Crystal  Symmetry  Theory  Formation energy from the elements [eV atom⁻¹]
lithium copper plutonium selenide LiCuPuSe$_3$  Cmcm, #63  DFT (r2SCAN)  -1.2
calcium europium chromium oxide CaEuCr$_2$O$_6$  Pmn2$_1$, #31  r2SCAN+U  -2.8
intermetallic W$_2$RhPt  Cmmm, #65  DFT (r2SCAN)  -0.2
Hf4NiCuSb2  Pm  DFT (r2SCAN)  -0.5
Ca5Ga2Sb  I4/mcm  DFT (r2SCAN)  -0.7
AgVF6  R-3  DFT (r2SCAN)  -2.6
TaRuRhCu  F-43m  DFT (r2SCAN)  -0.3
HgPdP$_2$O$_7$  C2/c, #15  DFT (r2SCAN)  -1.7
Ca3In4Al2  C2/m  DFT (r2SCAN)  -0.4
Sb$_2$TeSe$_5$  Cmcm, #63  r2SCAN+rVV10  -0.1
AgGaAl2  P4/mmm  DFT (r2SCAN)  0.1
Rb2CuI2Cl2  Cmce  r2SCAN+U+rVV10  -1.4
C$_{12}$H$_{12}$CuN$_2$O$_8$  P$\bar{1}$, #2  r2SCAN+rVV10  -0.5
Sr3Co2O6  C2/c  r2SCAN+U  -2.3
KAgCl2  Cmcm  r2SCAN+rVV10  -1.4
intermetallic EuYbPd$_2$Pb$_4$  Amm2, #38  DFT (r2SCAN)  -0.6